First-principles data

With harmonic transition-state theory on rev-vdW-DF2, we obtain for Ru(C2H5)F4(ads) → RuF4(ads) + C2H5(ads) on RuAl(100) with Al termination (remark: this method missed its lab check on barriers; only an estimate, as no saddle converged) a log10(kf/s⁻¹) at 200 °C of -4.4, a log10(kf/s⁻¹) at 300 °C of -1.2, a log10(kf/s⁻¹) at 400 °C of 1.0 and a log10 of the site-normalized backward rate constant in s⁻¹ at unit coverages, 300 °C of -3.5.
With r2SCAN+rVV10, we obtain for the reaction O-[C5H13O2Si]* + MoO2Cl2 → O-MoOCl2(O[C5H13O2Si])* at a full inhibitor layer of trimethoxy(propyl)silane (bound by Si(nPr)(OMe)3 + H* → SiC5H13O2* + CH4O; 2.3 per nm²) on hydroxylated monoclinic ZrO2(-111), with 4.5 bridging OH per nm² (1.33 nm² cell) (remark: not checked against measurements; other bonds change too) a ΔE, separated reactants → adsorbed products of -0.45 eV.
Calculations on tetragonal YNi2Si2 [I4/mmm] with r2SCAN + Boltzmann transport (remark: this method missed its lab check) yield an a-axis electron mean free path at 295 K, ρλ/ρph of 5.58 nm, an electron mean free path λ along c at 295 K, from the ρλ product and the phonon-limited resistivity of 7.17 nm, a current-weighted electron mean free path along the a axis at 295 K of 6.91 nm and a c-axis electron mean free path at 295 K (current-weighted average) of 8.14 nm.
With r2SCAN+rVV10, we obtain for Hf0.5Zr0.5O2:Y (Pca2₁, 12.5% cation-site substitution, 3.12% of O sites vacant for charge balance) (single-domain (001) epitaxial film at 0% in-plane biaxial strain, single Hf14Zr14Y4O62 SQS, 1 ∥ long axis, 3 ∥ polarization defined relative to the fluorite phase) (remark: not checked against measurements) a d33,eff of a clamped film along the film normal of -1.84 pm/V.
With DFT (LDA), we obtain for polar orthorhombic (Pca21) ZrO2 with Ba on 3.12% of the cation sites and compensating vacancies on 1.56% of the O sites (clamped to the polar phase's (001) plane at +3% biaxial strain, in its own lowest orientation, one quasi-random Zr31BaO63 cell) (remark: not checked against measurements) an energy difference from the polar Pca2_1 film, E − E_film(Pca2_1) of -24.6 meV per formula unit.
With B2GP-PLYP-D3(BJ)//ωB97X-D3(BJ), we obtain for gaseous TiO(OH) (name: hydroxooxotitanium) (remark: not checked against measurements; a ground state's spin is unsure) an electron affinity (adiabatic) of 1.07 eV.
Calculations on MoI4 on Si-terminated Mo5Si3(110) with rev-vdW-DF2 (remark: some starts fell apart, so it may be short-lived) yield a ΔE_ZPE upon adsorption of 0.02 eV, a total net Bader charge summed over the adsorbate atoms of -0.73 e, a work function change upon adsorption at one adsorbate per 1.01 nm² of 0.22 eV and an ω_max of the adsorbate (harmonic) of 242 cm⁻¹.
With r2SCAN+rVV10//rev-vdW-DF2, we obtain for the reaction AlH(Me-amd)* → AlH* + Me-amd* on Ru(0001) (Me-amd: N,N'-dimethylacetamidinate) (remark: the same calculation in rev-vdW-DF2 missed its lab check) an activation energy from the adsorbed reactant of 0.62 eV.
With CCSD(T)//ωB97X-D3(BJ), we obtain for the reaction Ni(C2H4)(g) + e⁻ → Ni⁺(g) + C2H4(g) + 2e⁻ (remark: not checked against measurements; a large triples correction) a reaction threshold energy from thermochemistry at 0 K of 9.22 eV.
With LAK on r2SCAN geometries, we obtain for a Zn atom (neighbours O at 1.92, 1.98 and 2.00 Å; H at 1.68 Å; nearest metal In at 2.79 Å; 1.68 Å from the defect) at interstitial H (charge -1; as H on metal; nearest metals Zn at 1.7 Å, In at 1.9 Å, Zn at 2.5 Å, Ga at 3.0 Å and In at 3.1 Å) in amorphous In-Ga-Zn-O (In:Ga:Zn = 3:1:1) (remark: such values missed their lab check; a learned potential made the glass; usually not the lowest form at this charge; the sign means little, as η is near 1) a ⁶⁷Zn quadrupole coupling constant (C_Q) of 12.8 MHz and a quadrupolar asymmetry parameter ηQ of 0.95.
Calculations on tricarbonyl(trimethylenemethane)ruthenium adsorbed on a full inhibitor layer of acetic acid (bound by AcOH + OH* → C2H3O2* + H2O; 4.1 per nm²) on non-crystalline TiO2 with 4.1 surface OH groups per square nanometer (1.46 nm² of surface per supercell) with transition-state theory on optB88-vdW//r2SCAN+rVV10 (remark: not checked against measurements; one patch of a glass that a learned potential made; with estimated vibrations) yield an Arrhenius parameter Ea of molecular desorption at 250 °C of 0.87 eV, a log10 of the rate constant for non-dissociative desorption in s⁻¹ at 150 °C of 7.2, a log10 of the rate constant for non-dissociative desorption in s⁻¹ at 250 °C of 9.2 and a log10 of the rate constant for non-dissociative desorption in s⁻¹ at 350 °C of 10.5.
With ωB97M-V//ωB97X-D3(BJ), we obtain for the gas-phase dissociation AlBrI2⁻ → AlI2⁻ + Br (remark: not checked against measurements) an energy change on dissociation at 0 K of 2.96 eV.
Calculations on C at a vacancy trap on the Al sublattice of tetragonal titanium monoaluminide [P4/mmm] (C neighbouring 4 Ti and 1 Al, vacancy creation included, C from CH4 precursor giving off H2, Al removed to its elemental phase) with DFT-r2SCAN (remark: not checked against measurements; run without spin, though r2SCAN would give the crystal moments) yield a solution energy without ZPE correction of 3.43 eV and a ZPE-corrected solution energy of 2.87 eV.
With HSE06 on r2SCAN+rVV10 geometries, we obtain for a polar o-phase (Pca21) Hf0.5Zr0.5O2 (101) film with 8 layers of metal ions and vacuum on both sides (polar axis c, Hf and Zr in alternate planes, with 1 × (O replaced by N on the positive face and H⁺ added on the negative face) per 37 Å² cell) (remark: not checked against measurements; sensitive to the arrangement of H) a ΔE_vac (P+ surface minus P− surface) of 0.46 eV and a ΔIP vs. bare film (bulk VBM reference, mean of both surfaces) of -0.45 eV.
With BEEF-vdW on rev-vdW-DF2 geometries, we obtain for an ordered monolayer of the phosphonic acid C11H23O3P (R-PO(OH)2 → RPO3H* + ½ H2, R = undec-10-enyl) on clean Co(0001) single-crystal surface (1-molecule cell, 3.81 molecules/nm²) (remark: not checked against measurements) an energy change per molecule on reaction of the gas with the uncoated surface (negative if energy is released) of -1.62 eV and a substrate work function before coating of 5.14 eV.
Calculations on the reaction Al* + THF(g) → Al(THF)* at a top Al atom (originally bonded to 5 F) on five-coordinate site of α-AlF3(01-12) (periodic surface cell, 1.92 nm² in area) with rev-vdW-DF2//r2SCAN+rVV10 (remark: not checked against measurements) yield a ΔE of ligand uptake of -1.80 eV.
With PBE0-D3(BJ)//ωB97X-D3(BJ), we obtain for the gas-phase dissociative electron attachment e⁻ + TaCl4(OtBu) → TaCl3(OtBu) + Cl⁻ (remark: not checked against measurements) a reaction threshold energy from thermochemistry at 0 K of 0.41 eV.
With rev-vdW-DF2//r2SCAN+rVV10, we obtain for the reaction Si-H* + SiHCl3 → Si-Cl* + SiH2Cl2 on Si0.5Ge0.5(100)-(2×1), with one H on each dimer atom (1.22 nm² cell) (remark: not checked against measurements; one random arrangement of the alloy) a ΔE, separated reactants → adsorbed products of -0.28 eV, an overall reaction energy, separated reactants to separated products of -0.04 eV and a gaseous product desorption energy of 0.24 eV.
With RPBE ΔSCF on r2SCAN+rVV10 geometries, we obtain for a surface Mo atom (bonded to H and 10 Mo, and to 2 C of the adsorbate; 0.1 Å above the adsorbate-free surface's top heavy atom) beside reacted EtI (split into C2H5 (on Mo) and I (on Mo)) on bare Mo(110) (coverage 0.89 per nm²) (remark: its lab check passed, but had no case like this; other products may be lower) a Mo 3d5/2 binding energy (referenced to the Fermi level, calibrated to one measured line) of 227.85 eV and a Mo 3d5/2 core-level shift with respect to the substrate line of -0.05 eV.
Calculations on the point defect Cl(i) in cubic metallic rhodium [Fm-3m] (energetically preferred site, Cl with 6 neighboring Rh) with DFT-r2SCAN yield a partial charge on chlorine from Bader analysis of -0.41 e and a V_Bader(Cl) of 10.4 Å^3.
Calculations on an In atom (bonded to 6 O; 3.08 Å from the defect) at interstitial H (charge -1; as a hydroxyl; nearest metals In at 2.4 Å, In at 2.5 Å, In at 2.6 Å, Ga at 2.8 Å and In at 3.1 Å) in amorphous In-Ga-O with In:Ga = 2:1 with DFT-r2SCAN (remark: such values missed their lab check, which had only other elements; a learned potential made the glass; the structure isn't a minimum in HSE06; it may ionize in a larger cell; metals trap two of the electrons, and in HSE06 such forms are almost never as stable as charge +1) yield an indium-115 quadrupolar coupling C_Q of 235 MHz and a quadrupolar asymmetry parameter ηQ of 0.26.
With transition-state theory on r2SCAN+rVV10, we obtain for the reaction MoCl5 → MoCl4* + Cl* at a full inhibitor layer of methanethiol (bound by MeSH → CH3S* + ½ H2; 6.2 per nm²), less one molecule per cell, on pristine (100) surface of TiN (lateral cell area 1.78 nm², under 10 Pa of gas) (remark: not checked against measurements; from a constrained structure, not a true saddle; its electronic state is in doubt; other bonds change too; the adsorbed precursor is ionized, so this holds only at about one per cell; the product can fall back, so it assumes a further step that takes 1 s; the rate leaves out the wait in a deeper state, so may be far too fast; the top may be a constrained point on the way into the layer; with estimated vibrations) a lg(r_net / s⁻¹) per site, competing pathways excluded, T = 250 °C of 4.1, a lg(r_net / s⁻¹) per site, competing pathways excluded, T = 400 °C of 3.6 and a lg(r_net / s⁻¹) per site, competing pathways excluded, T = 550 °C of 0.3.
Calculations on aqueous-phase scission of the gallium–antimony bond in GaCl2(H2O)-SbH2 (a molecular model for GaSb) by H3PO4 (with 3 extra water molecules treated explicitly, 1 mol L⁻¹ etchant, direct pathway involving no adduct) with r2SCAN-D4/SMD//B3LYP-D4 (remark: this method missed its lab check; the change with temperature is unreliable; a lower path may exist; the metal has fewer neighbors than in many solids, so may react far more easily than its film; the metal may hold too few waters; ωB97M-V's barriers on metals are below measured ones) yield a base-10 logarithm of the per-bond Eyring rate in s⁻¹ at 80 °C and an etchant concentration of 1 mol L⁻¹ of -4.4 and a base-10 logarithm of the per-bond Eyring rate in s⁻¹ at 160 °C and an etchant concentration of 1 mol L⁻¹ of -1.7.
With HISS, we obtain for the H(i)–Fe(i) pair in diamond cubic elemental silicon (total spin moment of 3 μB in the +2 charge state and 2 μB in the +1 charge state, with a metastable structure in the +2 charge state) a mass-weighted displacement ΔQ between charge states +2 and +1 of 2.99 amu^½ Å and a largest atom displacement on changing charge state, +2/+1 of 0.45 Å.